Cd2SnBr6 in C2/m, In substituting for Cd, 1 in 8 by rVV10 → M_tot per cell 1 μ_B, largest atomic spin magnetic moment 0.334 μ_B
hexagonal FePt5 in No. 189, (10-10) facet, 8.2 Å thin film by DFT-PBEsol → WF 5.41 eV
hexagonal Be2Zr in No. 191 by DFT-r2SCAN → cell length a 3.813 Å, c 3.252 Å, theoretical density 4.430 g/cm3, mean nearest-neighbour (NN) spacing 2.380 Å, shortest interatomic distance 2.201 Å; vs measured: a = 3.82, c = 3.24 Å (AlB2 type, X-ray diffraction), density = 4.429 g/cm³ (X-ray density)
hexagonal YAuO2 in No. 194, (10-10) facet, 6.1 Å thin film by DFT-r2SCAN → EA 2.48 eV